DFT results

With DFT-LDA, we obtain for RuZrSr2O6 (I4/m) (remark: doubtful: it includes the strain energy of another functional's geometry) an excess enthalpy over a mechanical mixture of I4/mcm SrRuO3 and I4/mcm SrZrO3 of -11.41 meV per atom.